Computed values

[rev-vdW-DF2] Al(CH3)2 adsorbed on the CH3-precovered Al-terminated RuAl(100) surface (6.5 CH3/nm²), supercell area of 1.07 nm² (remark: the layer rearranges into a higher form than its reference, and a lower one may exist; an adsorbed state may be short-lived): shortest Al–Ru bond length between adsorbate and surface = 2.50 angstrom, nearest-neighbour distance from adsorbate Al to surface Al = 2.57 angstrom, shortest C–Al bond length between adsorbate and surface = 2.24 angstrom, longest Al–C bond in the adsorbed species = 2.09 angstrom, adsorbate C–H bond length = 1.10 angstrom